Calculated properties

Compound & Space group & Case & Functional & ΔE$_{sub}$ [eV] \\
\hline
In5AlAs6 & P1 & Zn substituting for In (site 2 of 5), 1 in 10 & SevenNet-l3i5 (machine-learned potential) & -0.1 \\
Cu$_{2}$LaSi$_{2}$ & I4/mmm & Pt$_{\mathrm{Cu}}$ center, 1 in 10 & MACE-MPA-0 (machine-learned potential) & -1.3 \\